Computed values

According to r2SCAN, a Ga atom (bonded to 4 O at 1.79 to 1.89 Å) in InGaZnO4 (amorphous, quench rate = 3 K/ps) (melt-quench model no. 4, without defects) (remark: such values missed their lab check; a learned potential made the glass) has a ⁷¹Ga NMR quadrupolar coupling parameter C_Q of -14.8 MHz and an electric field gradient asymmetry parameter of 0.39. According to rev-vdW-DF2, a supported Ir3 cluster on SiO2(101) in the α-cristobalite phase, terminated with 4.9 Si-H groups/nm² (lowest-energy motif found, surface reactions not excluded) (remark: the same calculation in r2SCAN+rVV10 missed its lab check; may include a change of the surface itself; it reacts with the surface, and a lower structure may well be missing) has an energy released per atom when isolated adatoms aggregate into the cluster (positive if exothermic) of 1.67 eV.